{"compound": "amorphous phase of Na2Si2O5", "system": "reaction Na-O + H2 → Na-H + H-O of one molecule with one Na-O bond, typical site, 2.24 Å Na–O bond between the attacked Na (bonded to 5 O) and the leaving O (bonded to 1 Si and 3 Na, at 86°, 116° and 120° to the bond), molecule absent", "method": "r2SCAN+rVV10", "remark": "a learned potential made the glass", "Bader charge of the attacked Na [e]": 0.88, "Bader charge of the leaving O [e]": -1.61}